Task: estimate the HISS result for a Co1 Fe1 Ni3(001) slab [Cmcm] (6.9 Å thick layer) (remark: doubtful: the cells may be in different spin or electronic states, so their differences needn't come from the stated change).
Answer: magnetic moment 1.55 μB per atom

Q: What does r2SCAN meta-GGA give for P substituting for Se (site 3 of 3) in Cd2 Hg3 Se3 Te2 [Cm] (1 in every 9 substituted)?
A: The substitution energy is 1.36 eV.